Computed values

Y<sub>2</sub>BC<sub>2</sub>H (space group Pnma)
functional: r2SCAN
formation energy per atom: -0.56 eV per atom

MgMn<sub>2</sub>Rh<sub>2</sub>P<sub>4</sub> (space group P2<sub>1</sub>/m)
functional: r²SCAN+rVV10
formation energy per atom: -0.62 eV per atom

Sn<sub>2</sub>MoO<sub>4</sub> (space group Pbcn)
functional: r²SCAN+rVV10
formation energy per atom: -1.62 eV per atom

Mn<sub>6</sub>Ga<sub>2</sub>Ge (space group C2/m)
functional: r2SCAN
formation energy per atom: -0.16 eV per atom

RuAl<sub>2</sub>Si (space group P4<sub>2</sub>/mnm)
functional: r2SCAN
formation energy per atom: -0.36 eV per atom

MgGa<sub>2</sub>SiO<sub>6</sub> (space group Cmcm)
functional: r2SCAN
formation energy per atom: -2.55 eV per atom

CaMgGe<sub>2</sub> (space group Pnma)
functional: r2SCAN
formation energy per atom: -0.48 eV per atom

Sr<sub>2</sub>SiS<sub>4</sub> (space group P2<sub>1</sub>)
functional: r²SCANh
formation energy per atom: -1.80 eV per atom

famatinite Cu<sub>3</sub>SbS<sub>4</sub>
functional: r²SCAN+rVV10
formation energy per atom: -0.31 eV per atom
observed: formation enthalpy = -200 kJ/mol, or -0.259 eV/atom (298 K, EMF)

LiFeAlTe<sub>4</sub> (space group Pc)
functional: r2SCAN
formation energy per atom: -0.35 eV per atom

LaBi<sub>3</sub>O<sub>6</sub> (space group Cmcm)
functional: r²SCAN+rVV10
formation energy per atom: -1.95 eV per atom

Cu2Mo2S5 (space group P-3)
functional: r²SCAN+rVV10
formation energy per atom: -0.66 eV per atom

Na<sub>3</sub>TbHfO<sub>5</sub> (space group P2/c)
functional: r2SCAN
formation energy per atom: -2.91 eV per atom

Ca2LaGaS5 (space group Pnma)
functional: r2SCAN
formation energy per atom: -1.96 eV per atom

HgInBiTe (space group Cmmm)
functional: r²SCAN+rVV10
formation energy per atom: -0.03 eV per atom

CaBiO(PO<sub>4</sub>) (space group P-1)
functional: r²SCAN+rVV10
formation energy per atom: -2.57 eV per atom